Relaxed structures from a DFT study of a Si vacancy near the interface of Al2O3 on 4H-SiC(0001)

They can include metastable forms and reference structures, such as a clean host or a free molecule. Learned potentials proposed many of the starting structures, and made any amorphous part.

A periodic cell (Al50C75H4O81Si74, charge +2), relaxed in r2SCAN:
284
Lattice="11.0974 0 0 -0.4268 11.0892 0 0.2194 0.2714 24.2736" pbc="T T T"
C 8.171 0.791 0.126
C 10.321 3.075 0.225
C 7.308 3.744 0.214
C 4.274 4.433 0.175
C 6.474 6.653 0.227
C 0.427 8.203 0.214
C 5.575 9.623 0.185
C 0.05 0.082 0.302
C 5.167 1.511 0.321
C 3.419 7.511 0.297
C 8.666 8.908 0.266
C 2.581 10.471 0.296
C 2.209 2.329 0.381
C 1.285 5.232 0.38
C 9.452 5.976 0.433
Si 6.478 0.259 0.793
Si 8.601 2.517 0.782
Si 5.601 3.268 0.832
Si 4.729 6.184 0.76
Si 6.881 8.396 0.787
Si 0.453 1.834 0.878
Si 7.723 5.449 0.899
Si 1.692 7.013 0.873
Si 3.915 9.206 0.908
Si 0.867 9.888 0.889
Si 8.99 10.675 0.856
Si 3.486 1.065 0.988
Si 2.631 4.05 0.996
Si 9.904 7.695 0.991
Si 10.699 4.736 1.05
C 6.465 0.297 2.733
C 8.597 2.523 2.728
C 4.725 6.22 2.709
C 6.893 8.44 2.725
C 3.473 1.05 2.843
C 0.488 1.797 2.782
C 5.595 3.268 2.75
C 2.611 4.019 2.849
C 7.724 5.477 2.797
C 1.742 6.968 2.793
C 3.889 9.204 2.795
C 0.913 9.916 2.793
C 9.014 10.662 2.771
C 10.713 4.74 2.887
C 9.868 7.703 2.857
Si 6.89 2.034 3.34
Si 1.75 0.551 3.417
Si 9.866 1.301 3.388
Si 3.906 2.786 3.428
Si 8.991 4.241 3.425
Si 6.01 4.996 3.377
Si 3.036 5.752 3.412
Si 8.143 7.212 3.419
Si 5.176 7.938 3.351
Si 2.192 8.689 3.428
Si 10.297 9.435 3.422
Si 7.305 10.161 3.372
Si 4.349 10.906 3.413
Si 0.903 3.506 3.456
Si 0.051 6.478 3.466
C 1.76 0.546 5.313
C 9.865 1.299 5.298
C 6.888 2.055 5.271
C 3.899 2.769 5.319
C 0.902 3.503 5.339
C 9.001 4.261 5.318
C 6.013 4.997 5.283
C 3.031 5.73 5.314
C 8.125 7.236 5.339
C 5.166 7.926 5.267
C 2.217 8.689 5.349
C 10.302 9.436 5.317
C 7.295 10.168 5.323
C 4.346 10.902 5.349
C 0.045 6.478 5.35
Si 6.477 0.355 5.857
Si 3.463 1.041 5.916
Si 0.479 1.776 5.933
Si 8.592 2.541 5.907
Si 5.604 3.282 5.899
Si 2.61 3.999 5.935
Si 10.716 4.743 5.946
Si 7.715 5.495 5.92
Si 4.735 6.208 5.915
Si 1.759 6.958 5.949
Si 9.848 7.715 5.94
Si 6.814 8.451 5.95
Si 0.919 9.91 5.941
Si 9.019 10.66 5.909
Si 3.948 9.155 5.956
C 3.501 1.001 7.797
C 0.483 1.754 7.823
C 8.568 2.537 7.797
C 5.623 3.27 7.788
C 2.61 3.973 7.826
C 10.708 4.732 7.832
C 7.722 5.505 7.806
C 4.731 6.183 7.812
C 1.748 6.946 7.834
C 9.811 7.721 7.819
C 0.944 9.883 7.829
C 8.97 10.646 7.79
C 6.664 8.534 7.9
C 4.1 9.15 7.912
Si 8.164 0.825 8.398
Si 5.167 1.584 8.397
Si 10.292 2.993 8.449
Si 10.732 11.115 8.449
Si 2.195 2.25 8.46
Si 7.311 3.788 8.461
Si 4.308 4.463 8.452
Si 1.323 5.202 8.471
Si 9.428 5.987 8.457
Si 6.41 6.657 8.486
Si 3.456 7.374 8.485
Si 0.451 8.168 8.468
Si 8.504 8.941 8.473
Si 2.667 10.378 8.49
C 5.469 9.179 8.592
C 5.536 9.489 10.069
C 5.18 1.498 10.24
C 8.08 0.734 10.263
C 10.252 2.947 10.326
C 4.321 4.438 10.343
C 9.442 5.977 10.322
C 6.445 6.647 10.346
C 8.558 8.911 10.326
C 10.711 11.084 10.323
C 2.196 2.236 10.362
C 7.314 3.771 10.367
C 1.315 5.161 10.369
C 3.428 7.369 10.355
C 0.466 8.13 10.355
C 2.596 10.385 10.368
Si 6.372 0.184 10.832
Si 0.464 1.728 10.917
Si 8.524 2.468 10.9
Si 5.627 3.224 10.928
Si 10.673 4.697 10.948
Si 3.836 9.096 10.918
Si 8.977 10.626 10.905
Si 3.486 1.017 10.962
Si 2.613 3.961 10.967
Si 4.747 6.167 10.978
Si 1.72 6.873 10.986
Si 9.844 7.694 10.981
Si 6.872 8.368 10.958
Si 0.886 9.845 10.969
Si 7.78 5.512 11.05
H 0.503 1.687 12.389
O 5.702 11.131 12.419
O 8.391 2.378 12.544
O 10.574 4.672 12.529
H 4.721 6.147 12.464
O 9.027 10.747 12.525
O 3.673 1.098 12.622
O 5.604 3.128 12.586
O 2.762 3.972 12.638
O 1.798 6.83 12.641
O 9.71 7.896 12.623
O 6.854 8.292 12.554
O 3.79 9.154 12.554
O 0.874 9.646 12.604
O 7.972 5.718 12.668
Al 4.261 10.694 13.427
Al 3.974 2.84 13.595
Al 8.059 7.451 13.56
Al 9.541 1.053 13.737
Al 9.392 4.154 13.709
Al 1.944 8.424 13.714
Al 10.144 9.423 13.718
Al 6.915 2.433 13.81
Al 2.547 5.391 13.955
O 10.313 2.629 14.124
O 10.492 11.128 14.366
O 2.706 10.091 14.542
O 7.922 1.03 14.575
O 5.178 1.952 14.639
O 7.767 3.811 14.586
O 8.643 8.938 14.605
O 3.931 4.368 14.73
O 2.855 7.059 14.732
O 2.067 1.713 14.795
O 0.423 8.711 14.783
Al 1.113 11.08 14.844
Al 0.706 2.804 15.046
O 1.251 4.549 14.963
O 9.771 5.279 15.066
O 5.162 10.412 15.074
O 7.595 6.834 15.23
Al 7.928 5.163 15.758
Al 6.672 11.16 15.757
Al 0.143 5.502 16.004
Al 3.831 9.6 16.038
Al 8.132 8.391 16.227
Al 4.752 1.397 16.252
Al 4.45 4.401 16.421
Al 2.845 7.162 16.497
O 10.974 2.385 16.617
Al 0.369 8.61 16.621
O 0.603 10.705 16.582
O 6.25 4.376 16.741
O 0.988 6.887 16.662
O 4.533 7.999 16.812
O 2.31 8.889 16.816
O 6.41 1.37 16.886
O 7.353 10.012 16.893
O 3.479 11.118 16.965
O 4.059 2.783 17.137
O 9.695 8.462 17.141
O 8.89 5.068 17.325
O 3.263 5.533 17.266
Al 0.248 0.951 17.573
O 0.35 4.696 17.643
Al 6.862 2.938 17.697
O 7.291 7.439 17.71
Al 10.047 3.564 17.752
Al 1.938 10.452 17.823
O 8.544 2.615 18.079
Al 5.628 7.777 18.2
O 1.87 1.099 18.364
Al 1.882 5.177 18.417
Al 8.651 6.486 18.368
O 9.67 11.206 18.539
Al 3.287 2.131 18.59
O 0.578 9.08 18.597
Al 7.111 10.314 18.68
O 5.539 9.477 18.887
Al 9.893 9.098 18.974
O 10.656 2.589 19.215
O 2.384 3.566 19.211
O 2.711 9.98 19.311
Al 9.16 1.448 19.398
O 6.17 3.459 19.351
O 9.826 7.256 19.424
O 4.608 1.185 19.467
O 5.357 6.459 19.509
O 7.371 0.816 19.551
O 8.178 9.306 19.609
O 1.694 6.446 19.677
Al 4.308 10.467 19.673
O 8.139 5.516 19.771
Al 1.776 8.434 19.826
Al 6.479 5.117 19.941
Al 1.018 2.841 20.119
Al 5.931 2.044 20.448
O 3.36 8.13 20.632
Al 9.438 6.299 20.925
O 1.527 1.366 21.044
Al 4.424 6.892 21.046
O 10.197 9.699 20.954
O 9.627 1.16 21.2
O 0.678 4.187 21.187
Al 1.511 5.823 21.424
Al 8.508 9.189 21.405
O 4.502 10.334 21.439
Al 11.168 0.257 21.492
O 1.359 9.136 21.514
O 4.432 2.555 21.602
O 3.424 5.474 21.602
O 11.032 6.859 21.738
O 8.281 7.401 21.718
O 7.212 2.342 21.794
O 6.443 5.146 21.783
O 5.717 7.881 21.858
O 9.253 4.7 22.024
O 7.263 10.364 21.973
Al 2.996 1.441 22.125
Al 3.018 9.336 22.05
Al 8.266 0.945 22.375
Al 7.662 3.962 22.513
Al -0.009 8.54 22.521
Al 5.745 9.602 22.484
Al 3.946 4.067 22.607
Al 6.879 6.788 22.565
Al 10.847 4.208 22.732
O 3.511 8.061 23.15
O 9.36 9.154 23.127
O 2.761 10.967 23.052
O 0.385 0.345 23.152
O 2.616 2.815 23.183
O 1.23 5.261 23.225
H 5.356 1.772 23.5
H 9.727 6.297 23.618

A periodic cell (Al50C75H4O81Si74, charge +2), relaxed in r2SCAN:
284
Lattice="11.0974 0 0 -0.4268 11.0892 0 0.2194 0.2714 24.2736" pbc="T T T"
C 8.17 0.785 0.117
C 10.315 3.068 0.224
C 7.304 3.733 0.213
C 4.271 4.422 0.17
C 6.474 6.64 0.219
C 0.427 8.194 0.206
C 5.577 9.614 0.17
C 0.05 0.077 0.289
C 5.164 1.504 0.305
C 3.418 7.496 0.273
C 8.669 8.901 0.254
C 2.579 10.462 0.277
C 2.203 2.323 0.367
C 1.28 5.221 0.375
C 9.449 5.966 0.428
Si 4.729 6.171 0.749
Si 6.476 0.252 0.781
Si 8.596 2.508 0.783
Si 5.598 3.256 0.83
Si 6.883 8.386 0.77
Si 8.993 10.671 0.841
Si 0.448 1.828 0.874
Si 7.72 5.436 0.895
Si 1.691 7.002 0.859
Si 3.913 9.193 0.881
Si 0.865 9.882 0.874
Si 3.48 1.06 0.967
Si 2.627 4.041 0.991
Si 10.693 4.727 1.05
Si 9.904 7.686 0.981
C 6.461 0.285 2.712
C 8.589 2.512 2.729
C 5.594 3.254 2.748
C 4.725 6.208 2.698
C 6.898 8.427 2.701
C 9.021 10.659 2.747
C 3.462 1.05 2.815
C 0.483 1.794 2.776
C 2.607 4.013 2.843
C 7.722 5.461 2.793
C 1.739 6.957 2.778
C 9.871 7.696 2.846
C 3.883 9.191 2.764
C 0.909 9.913 2.776
C 10.706 4.732 2.888
Si 6.883 2.013 3.349
Si 5.176 7.929 3.321
Si 7.315 10.152 3.34
Si 1.746 0.549 3.404
Si 9.862 1.295 3.383
Si 3.902 2.78 3.421
Si 8.985 4.225 3.431
Si 6.008 4.981 3.377
Si 3.035 5.746 3.403
Si 8.149 7.195 3.394
Si 2.183 8.68 3.396
Si 10.295 9.431 3.408
Si 4.333 10.902 3.375
Si 0.9 3.502 3.454
Si 0.05 6.469 3.46
C 5.171 7.928 5.243
C 1.753 0.549 5.301
C 9.863 1.297 5.293
C 6.872 2.009 5.285
C 3.892 2.769 5.311
C 0.901 3.505 5.337
C 8.992 4.239 5.329
C 6.01 4.978 5.287
C 3.033 5.732 5.304
C 0.048 6.471 5.347
C 8.143 7.21 5.313
C 2.197 8.682 5.315
C 10.303 9.433 5.305
C 7.315 10.155 5.253
C 4.318 10.901 5.272
Si 6.452 0.273 5.845
Si 6.856 8.449 5.848
Si 3.458 1.045 5.905
Si 0.474 1.779 5.931
Si 8.571 2.511 5.926
Si 5.6 3.251 5.914
Si 2.609 4.003 5.931
Si 10.709 4.737 5.947
Si 7.71 5.48 5.924
Si 4.739 6.206 5.904
Si 1.762 6.958 5.943
Si 9.857 7.712 5.928
Si 3.919 9.174 5.852
Si 0.916 9.916 5.926
Si 9.022 10.661 5.9
C 3.458 1.045 7.795
C 0.477 1.774 7.822
C 8.533 2.491 7.822
C 5.613 3.214 7.809
C 2.61 3.999 7.823
C 10.704 4.741 7.836
C 7.702 5.526 7.813
C 4.739 6.195 7.802
C 1.781 6.982 7.833
C 9.818 7.729 7.811
C 6.69 8.607 7.818
C 4.132 9.236 7.828
C 0.962 9.897 7.817
C 9.03 10.662 7.795
C 5.964 11.14 7.81
C 5.598 9.66 7.95
Si 8.126 0.725 8.425
Si 5.164 1.465 8.412
Si 2.185 2.277 8.448
Si 10.269 2.989 8.444
Si 4.322 4.461 8.443
Si 9.42 5.998 8.446
Si 6.4 6.758 8.439
Si 3.524 7.462 8.444
Si 8.523 8.981 8.426
Si 2.684 10.422 8.44
Si -0.343 11.13 8.438
Si 7.292 3.781 8.461
Si 1.335 5.232 8.465
Si 0.465 8.189 8.45
C 8.096 0.747 10.321
C 5.182 1.502 10.288
C 10.258 2.975 10.327
C 4.326 4.471 10.342
C 9.441 6.009 10.316
C 6.431 6.75 10.327
C 3.487 7.466 10.345
C 0.466 8.165 10.342
C 8.521 8.959 10.311
C 2.661 10.41 10.347
C 10.743 11.106 10.327
C 2.201 2.272 10.361
C 7.307 3.808 10.381
C 1.33 5.211 10.372
Si 0.476 1.759 10.916
Si 8.536 2.503 10.911
Si 5.621 3.252 10.947
Si 10.677 4.73 10.947
Si 9.006 10.659 10.924
Si 6.405 0.291 11.018
Si 3.486 1.057 10.97
Si 2.618 3.998 10.967
Si 7.776 5.563 11.041
Si 4.753 6.205 10.957
Si 1.743 6.931 10.975
Si 9.84 7.72 10.971
Si 3.903 9.166 11.006
Si 0.923 9.862 10.965
Si 6.879 8.41 11.053
H 0.51 1.715 12.387
H 4.738 6.192 12.445
O 10.549 4.692 12.527
O 9.057 10.742 12.549
O 6.187 0.27 12.615
O 3.639 1.127 12.635
O 8.413 2.41 12.56
O 5.593 3.156 12.608
O 2.764 4.008 12.643
O 1.835 6.886 12.628
O 9.719 7.924 12.613
O 6.871 8.329 12.634
O 3.852 9.258 12.625
O 0.924 9.657 12.599
O 7.943 5.777 12.656
Al 4.255 10.818 13.523
Al 3.958 2.858 13.61
Al 8.093 7.448 13.593
Al 9.393 4.122 13.713
Al 1.941 8.449 13.738
Al 10.158 9.438 13.729
Al 9.567 1.055 13.762
Al 6.913 2.398 13.792
Al 2.56 5.409 13.965
O 10.341 2.629 14.127
O 10.522 11.137 14.375
O 7.959 1.041 14.611
O 5.138 1.91 14.637
O 7.756 3.804 14.579
O 8.674 8.933 14.627
O 2.708 10.137 14.585
O 3.935 4.379 14.744
O 2.856 7.077 14.741
O 2.086 1.75 14.818
O 0.428 8.714 14.789
Al 1.131 11.12 14.88
O 1.255 4.574 14.966
Al 0.718 2.831 15.061
O 9.769 5.263 15.062
O 5.171 10.431 15.137
O 7.611 6.834 15.249
Al 7.928 5.154 15.756
Al 6.692 11.178 15.788
Al 0.136 5.514 16.009
Al 3.838 9.61 16.077
Al 8.138 8.396 16.246
Al 4.756 1.397 16.277
Al 4.453 4.412 16.435
Al 2.844 7.17 16.509
O 10.973 2.398 16.617
Al 0.371 8.62 16.633
O 0.602 10.724 16.601
O 6.255 4.387 16.746
O 0.986 6.897 16.665
O 4.531 8.001 16.829
O 2.311 8.899 16.833
O 6.417 1.391 16.894
O 7.37 10.019 16.91
O 3.478 11.129 17.004
O 4.067 2.793 17.149
O 9.7 8.464 17.154
O 8.897 5.075 17.324
O 3.262 5.54 17.273
Al 0.243 0.976 17.596
O 0.354 4.704 17.646
Al 6.865 2.953 17.709
O 7.29 7.445 17.72
Al 10.048 3.574 17.755
Al 1.928 10.465 17.846
O 8.546 2.629 18.092
Al 5.627 7.778 18.217
O 1.87 1.12 18.374
Al 1.884 5.182 18.425
Al 8.65 6.488 18.372
O 9.666 11.208 18.543
Al 3.295 2.139 18.601
O 0.581 9.083 18.6
Al 7.117 10.313 18.694
O 5.539 9.484 18.886
Al 9.898 9.097 18.985
O 10.669 2.577 19.2
O 2.391 3.575 19.218
O 2.696 10.006 19.338
Al 9.157 1.452 19.401
O 6.167 3.463 19.356
O 9.829 7.252 19.428
O 4.613 1.189 19.469
O 5.357 6.457 19.517
O 7.374 0.817 19.552
O 8.18 9.297 19.615
O 1.692 6.451 19.683
Al 4.306 10.47 19.675
O 8.138 5.513 19.77
Al 1.781 8.429 19.826
Al 6.477 5.119 19.948
Al 1.024 2.839 20.116
Al 5.927 2.047 20.454
O 3.384 8.141 20.598
Al 9.437 6.291 20.927
O 10.205 9.704 20.943
O 1.527 1.364 21.035
Al 4.42 6.894 21.058
O 9.628 1.169 21.198
O 0.667 4.184 21.179
Al 1.503 5.818 21.428
Al 8.517 9.184 21.407
O 4.512 10.336 21.437
Al 11.165 0.262 21.485
O 1.365 9.1 21.512
O 4.427 2.556 21.598
O 3.417 5.473 21.601
O 11.026 6.847 21.741
O 8.284 7.398 21.719
O 7.209 2.34 21.791
O 6.442 5.144 21.785
O 5.725 7.881 21.855
O 9.248 4.692 22.021
Al 3.025 9.332 22.035
O 7.274 10.364 21.966
Al 2.99 1.438 22.12
Al 8.267 0.946 22.372
Al 7.657 3.957 22.516
Al -0.003 8.525 22.522
Al 5.757 9.602 22.474
Al 3.939 4.064 22.605
Al 6.881 6.784 22.562
Al 10.841 4.197 22.73
O 2.754 10.958 23.033
O 0.396 0.356 23.14
O 3.504 8.033 23.12
O 9.371 9.153 23.116
O 2.602 2.817 23.169
O 1.223 5.249 23.221
H 5.357 1.771 23.484
H 9.723 6.284 23.614

A periodic cell (Al50C75H4O81Si74, charge +2), relaxed in r2SCAN:
284
Lattice="11.0974 0 0 -0.4268 11.0892 0 0.2194 0.2714 24.2736" pbc="T T T"
C 8.158 0.789 0.125
C 10.306 3.071 0.228
C 7.297 3.74 0.219
C 4.267 4.429 0.183
C 6.465 6.648 0.226
C 0.416 8.2 0.205
C 5.565 9.619 0.183
C 0.04 0.083 0.291
C 5.157 1.51 0.322
C 3.41 7.505 0.294
C 8.655 8.907 0.262
C 2.572 10.468 0.29
C 2.199 2.326 0.379
C 1.273 5.225 0.378
C 9.439 5.972 0.431
Si 6.466 0.257 0.797
Si 8.585 2.513 0.791
Si 5.594 3.263 0.844
Si 4.723 6.181 0.763
Si 6.87 8.393 0.784
Si 8.981 10.677 0.847
Si 0.441 1.833 0.877
Si 7.711 5.444 0.903
Si 1.679 7.007 0.86
Si 3.904 9.201 0.899
Si 0.854 9.889 0.874
Si 3.475 1.063 0.985
Si 2.621 4.047 0.997
Si 10.684 4.731 1.05
Si 9.891 7.692 0.982
C 6.449 0.29 2.735
C 8.577 2.518 2.74
C 4.719 6.222 2.721
C 6.882 8.439 2.721
C 3.461 1.051 2.84
C 0.477 1.801 2.78
C 5.59 3.261 2.764
C 2.602 4.019 2.849
C 7.712 5.474 2.802
C 1.725 6.96 2.779
C 9.853 7.704 2.848
C 3.87 9.198 2.787
C 0.894 9.922 2.776
C 9.007 10.668 2.754
C 10.695 4.735 2.887
Si 5.167 7.947 3.348
Si 1.738 0.557 3.41
Si 9.854 1.305 3.389
Si 6.873 2.015 3.378
Si 3.898 2.788 3.433
Si 8.974 4.234 3.435
Si 6.002 4.99 3.39
Si 3.026 5.753 3.408
Si 8.13 7.21 3.416
Si 2.16 8.684 3.386
Si 10.278 9.439 3.405
Si 7.304 10.162 3.365
Si 4.331 10.901 3.409
Si 0.893 3.51 3.456
Si 0.031 6.473 3.453
C 1.749 0.557 5.307
C 9.862 1.313 5.298
C 6.862 2.001 5.318
C 3.891 2.776 5.322
C 0.898 3.517 5.339
C 8.98 4.254 5.33
C 6.003 4.992 5.297
C 3.026 5.744 5.31
C 0.023 6.473 5.335
C 8.113 7.238 5.336
C 5.156 7.958 5.306
C 2.148 8.678 5.303
C 10.28 9.442 5.299
C 7.313 10.172 5.271
C 4.315 10.889 5.342
Si 3.842 9.16 5.843
Si 6.468 0.257 5.944
Si 3.457 1.052 5.915
Si 0.473 1.792 5.934
Si 8.567 2.527 5.93
Si 5.601 3.262 5.927
Si 2.609 4.012 5.934
Si 10.698 4.744 5.946
Si 7.703 5.502 5.934
Si 4.735 6.223 5.913
Si 1.729 6.95 5.926
Si 9.839 7.719 5.921
Si 6.849 8.503 5.944
Si 0.88 9.926 5.91
Si 9.016 10.679 5.907
C 3.495 1.019 7.795
C 0.496 1.792 7.824
C 8.562 2.539 7.822
C 5.62 3.249 7.817
C 2.625 4.011 7.826
C 10.705 4.752 7.832
C 7.704 5.548 7.82
C 4.745 6.271 7.798
C 1.726 6.96 7.81
C 9.832 7.726 7.801
C 0.898 9.902 7.796
C 9.034 10.688 7.8
C 6.466 0.099 7.889
C 6.751 8.648 7.893
Si 3.414 7.428 8.423
Si 2.552 10.433 8.432
Si 10.744 11.16 8.45
Si 8.2 0.811 8.463
Si 5.2 1.498 8.455
Si 2.206 2.284 8.46
Si 10.292 3.018 8.452
Si 7.306 3.811 8.474
Si 4.331 4.5 8.456
Si 1.323 5.222 8.471
Si 9.425 6.007 8.459
Si 6.43 6.793 8.483
Si 0.447 8.188 8.452
Si 8.613 8.991 8.463
C 6.051 9.819 8.577
C 5.73 9.734 10.053
C 8.178 0.827 10.329
C 5.199 1.586 10.299
C 10.302 3.014 10.329
C 4.344 4.524 10.346
C 9.463 6.027 10.326
C 6.47 6.738 10.34
C 3.485 7.5 10.289
C 0.489 8.182 10.333
C 8.614 8.969 10.314
C 2.645 10.437 10.297
C -0.332 11.133 10.332
C 2.229 2.296 10.361
C 7.337 3.828 10.386
C 1.349 5.234 10.372
Si 3.975 9.226 10.814
Si 6.46 0.359 10.923
Si 0.504 1.785 10.921
Si 8.588 2.547 10.919
Si 5.639 3.302 10.947
Si 4.774 6.262 10.941
Si 6.913 8.448 10.947
Si 9.031 10.683 10.93
Si 3.523 1.081 10.955
Si 2.643 4.026 10.966
Si 10.701 4.757 10.96
Si 7.787 5.578 11.045
Si 1.765 6.963 10.954
Si 9.872 7.74 10.981
Si 0.939 9.878 10.964
H 0.544 1.739 12.392
H 4.699 6.282 12.426
O 4.078 9.36 12.416
O 6.281 0.36 12.544
O 10.567 4.698 12.54
O 6.901 8.391 12.543
O 3.68 1.126 12.62
O 8.469 2.467 12.572
O 5.617 3.201 12.608
O 2.789 4.012 12.643
O 1.849 6.916 12.601
O 9.736 7.931 12.625
O 0.952 9.663 12.594
O 9.081 10.751 12.556
O 7.938 5.798 12.657
Al 4.374 10.811 13.422
Al 4.016 2.863 13.587
Al 8.053 7.475 13.552
Al 9.411 4.082 13.71
Al 10.119 9.436 13.734
Al 9.595 1.046 13.776
Al 6.936 2.379 13.767
Al 1.874 8.399 13.754
Al 2.58 5.364 13.985
O 10.38 2.608 14.139
O 10.535 11.115 14.385
O 2.735 10.024 14.503
O 7.987 1.037 14.61
O 5.176 1.909 14.62
O 7.77 3.787 14.583
O 8.628 8.956 14.617
O 3.956 4.358 14.749
O 2.833 7.033 14.736
O 2.106 1.69 14.829
O 0.39 8.686 14.786
Al 1.159 11.061 14.839
O 1.278 4.534 14.981
Al 0.752 2.786 15.08
O 9.786 5.23 15.065
O 5.201 10.412 15.072
O 7.623 6.831 15.229
Al 7.956 5.15 15.735
Al 6.703 11.164 15.768
Al 0.147 5.483 16.008
Al 3.85 9.577 15.999
Al 4.757 1.387 16.248
Al 8.132 8.383 16.235
Al 4.464 4.393 16.442
Al 2.846 7.148 16.504
O 10.994 2.365 16.633
Al 0.368 8.599 16.634
O 0.621 10.677 16.577
O 0.985 6.875 16.665
O 6.255 4.372 16.751
O 4.543 7.979 16.794
O 2.32 8.872 16.802
O 6.415 1.369 16.883
O 7.362 10.007 16.908
O 3.489 11.094 16.934
O 4.064 2.77 17.141
O 9.695 8.456 17.145
O 8.898 5.057 17.323
O 3.266 5.523 17.275
Al 0.265 0.922 17.57
O 0.357 4.68 17.646
Al 6.871 2.934 17.693
O 7.292 7.43 17.711
Al 10.053 3.549 17.755
Al 1.964 10.436 17.806
O 8.55 2.599 18.074
Al 5.627 7.764 18.195
O 1.887 1.079 18.354
Al 1.884 5.165 18.423
Al 8.648 6.469 18.366
O 9.687 11.194 18.546
Al 3.291 2.121 18.595
O 0.581 9.058 18.594
Al 7.109 10.301 18.687
O 5.539 9.46 18.887
Al 9.895 9.082 18.977
O 10.652 2.587 19.228
O 2.385 3.553 19.215
O 6.171 3.447 19.349
O 2.719 9.962 19.299
Al 9.164 1.437 19.396
O 9.822 7.242 19.423
O 4.61 1.17 19.464
O 5.353 6.447 19.506
O 7.372 0.805 19.55
O 8.181 9.297 19.613
O 1.694 6.435 19.68
Al 4.31 10.452 19.673
O 8.134 5.504 19.771
Al 1.779 8.422 19.824
Al 6.474 5.105 19.94
Al 1.016 2.836 20.125
Al 5.931 2.033 20.446
O 3.361 8.12 20.631
Al 9.433 6.288 20.925
O 1.528 1.357 21.035
Al 4.422 6.881 21.046
O 10.198 9.684 20.958
O 9.622 1.145 21.199
O 0.672 4.181 21.189
Al 1.506 5.815 21.428
Al 8.503 9.181 21.407
O 4.499 10.325 21.437
Al 11.165 0.249 21.484
O 1.359 9.128 21.508
O 4.428 2.547 21.599
O 3.42 5.465 21.605
O 11.028 6.851 21.735
O 8.278 7.393 21.721
O 7.207 2.334 21.793
O 6.436 5.138 21.783
O 5.715 7.873 21.856
O 9.245 4.692 22.025
Al 3.016 9.328 22.047
O 7.257 10.357 21.971
Al 2.991 1.435 22.123
Al 8.26 0.938 22.374
Al 7.653 3.954 22.517
Al -0.016 8.535 22.509
Al 5.741 9.594 22.484
Al 3.946 4.059 22.61
Al 6.875 6.78 22.565
Al 10.837 4.198 22.733
O 2.758 10.961 23.047
O 0.388 0.362 23.142
O 3.507 8.051 23.146
O 9.352 9.156 23.124
O 2.612 2.811 23.18
O 1.219 5.25 23.225
H 5.35 1.776 23.501
H 9.71 6.288 23.616
